DFT results

compound & case & method & remark & Hf 4f7/2 core-level binding energy (CLBE, from the surface's pre-adsorption vacuum level, aligned to one measured peak) [eV] \\
\hline
($\bar{1}$11)-oriented monoclinic HfO$_2$ after surface hydroxylation (2.3 × 10¹⁴ terminal and 2.3 × 10¹⁴ bridging OH groups/cm²) & surface Hf atom (bonded to 6 O, and to O of the adsorbate; 1.8 Å below the adsorbate-free surface's top heavy atom) beside the adsorbed product of the step O-H* + O-Ti(OiPr)3* → (O)2Ti(OiPr)2* + iPrOH (earlier: Ti(OiPr)4 binds at O-H and loses OiPr as iPrOH), coverage 0.76 per nm² & PBEsol ΔSCF on r2SCAN+rVV10 geometries & its lab check passed, but had no case like this; its calibration, in a metal, may not carry over; the product may have lower forms; less sure for a transition metal in a compound & 21.02 \\